Crystal, Method, Remark, Work of adhesion W_adh for rigid separation [J/m^2], Interface distance d [Å], Contact work function [eV], Vacuum level (VL) shift due to the added sheet [eV]
monolayer h-BN in contact with iridium(110), r2SCAN+rVV10, -, 1.011, 2.514, 4.965, -1.213
monolayer tin diselenide in contact with ruthenium aluminide (110), r2SCAN+rVV10, the sheet didn't stay whole, 4.312, 1.968, 4.836, 0.612
monolayer α-In2Se3 (tetrahedral indium down) in contact with tantalum disulfide, r2SCAN+rVV10, -, 0.260, 3.342, 6.132, 0.537
monolayer WSSe (S side down) in contact with PtTe, r2SCAN+rVV10, -, 0.328, 3.398, 4.774, -0.621
monolayer MoSSe (S side down) on Ru(10-10), r2SCAN+rVV10, -, 1.749, 2.08, 4.840, -0.565
monolayer h-BN on PtTe, r2SCAN+rVV10, -, 0.265, 3.607, 4.761, -0.230
monolayer phosphorene in contact with tantalum disulfide, r2SCAN+rVV10, -, 0.331, 3.327, 6.105, -0.815
monolayer tin monosulfide in contact with zirconium nitride (100), r2SCAN+rVV10, -, 0.991, 2.948, 2.215, 1.125